Sr4PdZn (space group C2/c) / DFT-r2SCAN / elastic tensor component C11: 40.3 GPa / elastic tensor component C12: 9.9 GPa / elastic tensor component C13: 15.8 GPa / elastic tensor component C22: 33.8 GPa / elastic tensor component C23: 11.4 GPa / elastic tensor component C33: 41.1 GPa
BaSrGa2Al2 (space group P4mm) / DFT-r2SCAN / elastic tensor component C11: 81.4 GPa / elastic tensor component C12: 17.6 GPa / elastic tensor component C13: 20.8 GPa / elastic tensor component C33: 38.3 GPa / elastic tensor component C44: 26.8 GPa / elastic tensor component C66: 40.6 GPa
Pd2AuF8 (space group C2/m) / DFT-r2SCAN / elastic tensor component C44: 5.9 GPa / elastic tensor component C55: 13.1 GPa / elastic tensor component C66: 11.4 GPa / elastic tensor component C15: -8.8 GPa / elastic tensor component C25: 9.2 GPa / elastic tensor component C35: -0.4 GPa
Ca6Rh2N (space group P21/c) / DFT-r2SCAN / elastic tensor component C46: -1.0 GPa
Y4Mg5Ni2 (space group P2/m) / DFT-r2SCAN / elastic tensor component C11: 72.2 GPa / elastic tensor component C12: 27.5 GPa / elastic tensor component C13: 32.0 GPa / elastic tensor component C22: 69.2 GPa / elastic tensor component C23: 35.5 GPa / elastic tensor component C33: 84.5 GPa
Magnéli phase tetravanadium heptoxide / r2SCAN+U / elastic tensor component C45: 1.7 GPa / elastic tensor component C46: 5.0 GPa / elastic tensor component C56: -10.1 GPa
TiPtSi (space group Pnma) / DFT-r2SCAN / elastic tensor component C44: 108 GPa / elastic tensor component C55: 114 GPa / elastic tensor component C66: 118 GPa
Bi4Ti3O12 (space group Cc) / DFT-r2SCAN / elastic tensor component C46: 5.9 GPa
Ca2AgGa3Al4 (space group P-4m2) / DFT-r2SCAN / elastic tensor component C11: 99.9 GPa / elastic tensor component C12: 53.6 GPa / elastic tensor component C13: 38.1 GPa / elastic tensor component C33: 147 GPa / elastic tensor component C44: 42.6 GPa / elastic tensor component C66: 34.4 GPa
SrMg3Pt (space group P21/m) / DFT-r2SCAN / elastic tensor component C44: 6.6 GPa / elastic tensor component C55: 20.6 GPa / elastic tensor component C66: 15.5 GPa / elastic tensor component C15: 0.5 GPa / elastic tensor component C25: 2.2 GPa / elastic tensor component C35: -2.1 GPa
W2CoB2 (space group Immm) / DFT-r2SCAN / elastic tensor component C11: 594 GPa / elastic tensor component C12: 244 GPa / elastic tensor component C13: 252 GPa / elastic tensor component C22: 644 GPa / elastic tensor component C23: 180 GPa / elastic tensor component C33: 637 GPa
Pd4SnSe8 (space group F-43m) / DFT-r2SCAN / elastic tensor component C11: 53.6 GPa / elastic tensor component C12: 43.0 GPa / elastic tensor component C44: 18.7 GPa
diiron nitride (space group P-1) / DFT-r2SCAN / elastic tensor component C11: 269 GPa / elastic tensor component C12: 117 GPa / elastic tensor component C13: 125 GPa / elastic tensor component C22: 260 GPa / elastic tensor component C23: 118 GPa / elastic tensor component C33: 281 GPa
Sc2Ni3Cu (space group P63/mmc) / DFT-r2SCAN / elastic tensor component C11: 234 GPa / elastic tensor component C12: 89.9 GPa / elastic tensor component C13: 105 GPa / elastic tensor component C33: 242 GPa / elastic tensor component C44: 41.4 GPa
Ni4BP (space group P4/mmm) / DFT-r2SCAN / elastic tensor component C11: 311 GPa / elastic tensor component C12: 179 GPa / elastic tensor component C13: 178 GPa / elastic tensor component C33: 305 GPa / elastic tensor component C44: 63.6 GPa / elastic tensor component C66: 143 GPa
CoIr3 (space group P-6m2) / DFT-r2SCAN / elastic tensor component C11: 598 GPa / elastic tensor component C12: 206 GPa / elastic tensor component C13: 194 GPa / elastic tensor component C33: 559 GPa / elastic tensor component C44: 113 GPa